Computed values

At the MACE-MPA-0 (machine-learned potential) level, Ru2PtNiGe4 in Pm shows a formation energy of -0.32 eV per atom.
At the vdW-DF-C09 level, IrSi (iridium monosilicide) in P2_13 shows a formation energy of -0.65 eV per atom. Experimentally, IrSi (Pnma) has a formation enthalpy of -134 kJ/mol (298 K).
According to PET-MAD-S 1.6 (machine-learned potential), WTiMo2Te8 in Pm (remark: doubtful: it includes the strain energy of another functional's geometry) has a formation energy of -0.30 eV per atom.
According to PBEsol, antiperovskite Fe3GaC has a formation energy of -0.12 eV per atom.